Simulation summary

DFT (r2SCAN) predicts that MnScN2 (No. 12) has an electron DOS mass mde of 1.8 m_e, a conduction band effective density of states Nc at 300 K of 6.1e+19 cm^-3, a gap to the next-higher conduction band in the same spin channel of 0.75 eV, a mh* of 3.2 m_e, a mdh* of 7.6 m_e and an effective density of states in the valence band at 300 K of 5.3e+20 cm^-3.
DFT (r2SCAN) gives PuO2Cl2 (No. 62) an electron DOS mass mde of 20 m_e, a conduction band effective density of states Nc at 300 K of 2.2e+21 cm^-3, a gap to the next-higher conduction band in the same spin channel of 0.00 eV, a separation between the spin-up and spin-down conduction band minima of 0.26 eV, a mh* of 5.0 m_e and a mdh* of 4.3 m_e.
DFT (r2SCAN) predicts that ThMo6S8 (No. 148) has an electron DOS mass mde of 2.3 m_e, a conduction band effective density of states Nc at 300 K of 8.8e+19 cm^-3, an energy difference between the first and second conduction bands of 0.00 eV, a mh* of 1.7 m_e, a mdh* of 5.9 m_e and an effective density of states in the valence band at 300 K of 3.6e+20 cm^-3.
r2SCAN+rVV10 gives La10Se19 (No. 86) an electron DOS mass mde of 0.45 m_e, a conduction band effective density of states Nc at 300 K of 7.5e+18 cm^-3, an energy difference between the first and second conduction bands of 0.21 eV, a mh* of 0.66 m_e, a mdh* of 3.4 m_e and an effective density of states in the valence band at 300 K of 1.6e+20 cm^-3.
DFT (r2SCAN) gives K7Nb(SO4)6 (No. 148) an electron DOS mass mde of 29 m_e, a conduction band effective density of states Nc at 300 K of 4e+21 cm^-3, an energy difference between the first and second conduction bands of 0.00 eV, a mdh* of 34 m_e, an effective density of states in the valence band at 300 K of 4.9e+21 cm^-3 and an energy separation between the two highest valence bands of 0.00 eV.
DFT (r2SCAN) gives tetragonal lithium ytterbium tetrafluoride an electron DOS mass mde of 45 m_e, a conduction band effective density of states Nc at 300 K of 7.6e+21 cm^-3, a gap to the next-higher conduction band in the same spin channel of 0.00 eV, a mdh* of 48 m_e, an effective density of states in the valence band at 300 K of 8.4e+21 cm^-3 and an energy separation to the next valence band of the same spin of 0.00 eV.
r2SCAN+U gives LiCeIn2Cl6 (No. 12) an electron DOS mass mde of 21 m_e, a conduction band effective density of states Nc at 300 K of 2.4e+21 cm^-3, a gap to the next-higher conduction band in the same spin channel of 0.00 eV, a separation between the spin-up and spin-down conduction band minima of 0.38 eV, a mdh* of 19 m_e and an effective density of states in the valence band at 300 K of 2.1e+21 cm^-3.
r2SCAN+rVV10 gives FrTlCl3 (No. 148) an electron DOS mass mde of 0.75 m_e, a conduction band effective density of states Nc at 300 K of 1.6e+19 cm^-3, an energy difference between the first and second conduction bands of 4.12 eV, a mh* of 0.64 m_e, a mdh* of 3.5 m_e and an effective density of states in the valence band at 300 K of 1.6e+20 cm^-3.